Calculated properties

| Crystal | Symmetry | Method | Remark | Result |
|---|---|---|---|---|
| HgCd3Se2STe | Cm | HSE06 hybrid DFT | - | mean separation ⟨d⟩ between selenium and its 4 closest neighbors 2.677 Å; mean separation ⟨d⟩ between sulfur and its 4 closest neighbors 2.592 Å |
| Pt6TaMg | Cmmm | EAM (force field) | - | volume 15.8 Å³ per atom |
| PtTa | P4/mmm | BEEF-vdW | - | C13 166.5 GPa; C33 405.8 GPa; C44 148.3 GPa; Poisson's ratio (Voigt–Reuss–Hill average) 0.297; polycrystalline longitudinal sound velocity 4.530 km s⁻¹; transverse wave speed c_T in a polycrystalline solid 2.434 km s⁻¹ |
| monoclinic nickel diphosphide | C2/c | CAM-B3LYP | doubtful: it includes the strain energy of another functional's geometry | energy relative to the pyrite phase -172.1 meV per atom |